{"formula": "uncovered (111) face of Y2O3 in its bixbyite form", "case": "surface Y atom (bonded to 5 O; 0.8 Å below the surface's top heavy atom; one of 12 alike)", "xc": "r2SCAN+rVV10", "d_min(Y–O) [Å]": 2.18, "maximum bond distance r_max(Y–O) [Å]": 2.40}